ReIr5 intermetallic (space group Cmmm), +1.5% isotropic strain within the (001) plane by GGA-PBEsol => volume 14.4 Å³ per atom
palladium platinum silicide (PdPtSi2) (space group Pmc21) by PET-OMat-S (machine-learned potential) => shear modulus (Hill average) 61.26 GPa, Young's modulus (Hill average) 162.8 GPa, Poisson's ratio (Hill average) 0.329, longitudinal speed of sound in a polycrystal 4.963 km/s, transverse speed of sound in a polycrystal 2.505 km/s, elastic Debye temperature 337.5 K
magnesium copper indium selenide (Mg2CuInSe4) (space group I-42m) by PET-OMAD-S (machine-learned potential) => formation energy -0.79 eV per atom
cesium lanthanum oxide (CsLaO2) (space group P63/mmc) by GGA-PBEsol => density 6.154 g/cm³, mean distance to the nearest neighbour 2.613 Å, lattice constant a 3.736 Å, lattice constant c 13.56 Å, mean distance from the La site to its 6 nearest neighbours 2.451 Å
Al4PAs2Sb (space group I-42m) by GFN1-xTB (tight binding) => volume 22.3 Å³ per atom
As4O2S2TeSe (space group Cm) by r2SCAN+D3(BJ) => lowest optical phonon at the zone centre (negative if imaginary) -240.2 cm⁻¹
scandium tin carbide (Sc6Sn2C) (space group Fm-3m) by GGA-PBEsol => lowest optical phonon at the zone centre (negative if imaginary) 104.2 cm⁻¹, electron-phonon coupling constant λ 0.310, electrons' mean free path at 300 K 3.747 nm
HfSi (space group Cmcm) by GGA-PBEsol => density of states within about 0.2 eV of the Fermi level 0.257 states/eV per atom, shear modulus (Hill average) 98.41 GPa, Young's modulus (Hill average) 245.7 GPa, energy relative to the Pnma structure 2.20 meV/atom, Poisson's ratio (Hill average) 0.248, longitudinal speed of sound in a polycrystal 5.341 km/s
LaLu3N2Se2F2 (space group Cm), -1% biaxial strain in the (010) plane by r²SCAN => volume 18.6 Å³ per atom
Rb2KNaAu4Se2S2 (space group Imm2) by r²SCAN => formation energy -0.82 eV per atom
MgTeO4 (space group I-4) by r²SCAN => calculated smallest direct gap 3.775 eV
titanium hafnium tantalum germanide (TiHfTaGe6) (space group P2), P = 4.5 GPa by GGA-PBEsol (remark: without LO-TO splitting) => highest zone-center phonon frequency 293 cm⁻¹